Calculated properties

Within ωB97M-V//r2SCAN+rVV10, the ligand transfer O* + SF4 → O-SF3* + F*, which hands F to a top Al atom (originally bonded to 3 O) on amorphous Al2O3 with an unpassivated surface (1.11 nm² supercell) (remark: not checked against measurements; one patch of a glass that a learned potential made) is found to have a reaction energy (from the separated reactants to the product) of -2.24 eV.